According to r2SCAN+rVV10//rev-vdW-DF2, CCHCHCCHC on the Si-terminated C49-TiSi2(021) surface (a < c < b) (remark: the same calculation in rev-vdW-DF2 missed its lab check) has a reaction energy of formation from gaseous CH4 and gaseous H2 of 7.88 eV.
At the r2SCAN+rVV10 level, Al_i in In4AsP3 (P-43m) (chemically ordered alloy) (remark: the spin is unsure; a lower state may be missing) shows a N_unpaired (q = +3) of 0.0, a N_unpaired (q = +2) of 1, a N_unpaired (q = +1) of 0.0 and a μ_Al in the PAW sphere at defect charge state q = +2 of 0.14 μB.
According to HSE06 on r2SCAN geometries, a Ga atom (bonded to 4 O; to 5 O without the defect; 3.69 Å from the defect) at an O vacancy holding one H (charge -1; as H on metal; the missing O was bonded to 2 Ga and 2 Zn; nearest metals Ga at 1.4 Å, Ga at 1.7 Å, Ga at 2.1 Å, Ga at 3.0 Å and Ga at 3.6 Å) in Ga-Zn-O in the amorphous phase (Ga:Zn at. ratio 5:1) (remark: such values missed their lab check; a learned potential made the glass; metals trap two of the electrons, and in HSE06 such forms are almost never as stable as charge +1) has a ⁷¹Ga NMR quadrupolar coupling parameter C_Q of -19.1 MHz.
According to HSE06, V_Ge near the fully strained Si0.5Ge0.5/Si(001) heterointerface (d_int = 0.7 Å in Si0.5Ge0.5 (interface #1), 1NN shell: 1 Ge, 3 Si) (remark: one site in one model; shallow levels aren't counted; a nearby site is lower; a lower state of another sort isn't counted; includes a wider rearrangement of the stack) has a thermodynamically stable charge state for E_F at the Si0.5Ge0.5 valence band maximum of 0.00 e and a lowest-energy charge state with the Fermi level at the Si0.5Ge0.5 CBM of -2 e.